First-principles data

* NbVN2 in Imm2: DFT-PBE V/N 9.9 A^3/atom
* merenskyite (PdTe₂), -1% biaxial strain in the (0001) plane: DFT (LDA) average DOS within approximately ±0.2 eV of the Fermi level 0.504 states/eV per atom
* Al₂Mn₃La₃C₂ in P4̄m2, at 4 GPa: DFT-PBEsol a-axis lattice constant 4.433 Å, c-axis lattice parameter 9.164 Å, crystal density 6.080 g/cc, mean distance to the closest neighbouring atom 2.301 Å, shortest Mn nearest-neighbour distance 1.797 Å, maximum first-shell Mn–neighbour separation r_max 2.232 Å
* HfTaN2 in P-6m2: MACE-MPA-0 (machine-learned potential) V/N 11.1 A^3/atom
* MoWS₃O in P1: DFT (r2SCAN) (remark: doubtful: the cells may differ in a second way, such as a distortion that only some of them made, so their differences needn't come from the stated change) formation enthalpy -0.89 eV per atom
* BaHfO2S in P4/mmm, on the lattice of PbHfO2S: DFT (r2SCAN) theoretical min. direct gap 3.033 eV
* ordered Ge₀.₅Si₀.₅O₂ in Cmmm, +1.6% uniaxial strain along [100], other dimensions held: DFT-PBEsol lowest optical phonon frequency at Γ (imaginary shown as negative) 188.8 1/cm, mean high-frequency relative permittivity 3.921
* Nb3Co3SnGeSi2 in Pm: DFT-PBEsol V/N 15.2 A^3/atom
* Na₃Cl₂I in P3̄m1, +2.4% biaxial strain in the (0001) plane, other dimensions held: DFT-PBE static k value 9.0
* TiPtNi2Si4 in Pm, at 15 GPa: DFT (r2SCAN) theoretical energy gap 0.00 eV
* PbHfSr₂O₆ in P4/mmm: DFT-PBEsol crystal density 7.592 g/cc, mean distance to the closest neighbouring atom 2.227 Å, a-axis lattice constant 5.872 Å, c-axis lattice parameter 4.167 Å, average of the 6 shortest interatomic distances from the Pb site 2.109 Å
* ordered Ta₀.₅Nb₀.₅C in P6̄m2: MACE-MPA-0 (machine-learned potential) incompressibility 285 GPa
* ordered Sn₀.₅Si₀.₅O₂ in Cmmm, -1.6% biaxial strain in the (100) plane: HSE06@PBE theoretical energy gap 3.93 eV
* ordered In₀.₂₅Ga₀.₇₅N in P6₃mc, +1.12% shear strain between [1-100] and [0001]: DFT-PBEsol (remark: without LO-TO splitting) highest optical phonon frequency at Γ 661 1/cm
* tetragonal HfO₂: DFT (LDA) static k value 45.4; vs measured: HfO2 (phase not stated): static permittivity = 25 (298 K)
* WMoTe4 in Pmma, +1% uniaxial strain along [001], other dimensions held: PBE0@PBE theoretical energy gap 1.79 eV
* PtZrSe₄ in P3̄m1: vdW-DF-cx average DOS within approximately ±0.2 eV of the Fermi level 0.177 states/eV per atom
* ordered NaTa₀.₅Nb₀.₅O₃ in R3̄: DFT (r2SCAN) theoretical min. direct gap 2.794 eV
* Mn2SbPSe6, sheet: hybrid DFT (HSE06) theoretical energy gap 0.00 eV
* Ge3Si5 in Cm, +3% uniaxial strain along [100], other dimensions held: GFN1-xTB (tight binding) strain energy 8.611 meV atom⁻¹, σ (uniaxial, tension positive) 3.895 GPa
* Mg₂Cu₂CO in R3m: DFT-PBEsol average DOS within approximately ±0.2 eV of the Fermi level 0.213 states/eV per atom
* AlInO₃ in P6₃/mmc: PW91 theoretical min. direct gap 2.700 eV
* corundum V₂O₃ in R3̄c, +2.4% uniaxial strain along [0001], other dimensions held: DFT-PBEsol net spin moment 0.44 μ_B/atom
* ZrSi4C5 in I-4: DFT-PBE m_e* 0.86 mₑ